| Crystal | Symmetry | Theory | Density of states within about 0.4 eV of the Fermi level [states/eV per atom] |
|---|---|---|---|
| InGa3P3Sb | Pmm2 | DFT-PBEsol | 0.047 |